Computed values

Mn at the Σ9 symmetric tilt boundary with GB plane (221) and tilt axis [1-10] in bcc Mo, substituting on the most compressed Mo site, one solute atom per 0.89 nm² by r2SCAN meta-GGA (remark: this method missed its lab check) => segregation energy from substitutional solution in bulk molybdenum (negative when the solute is bound) -0.90 eV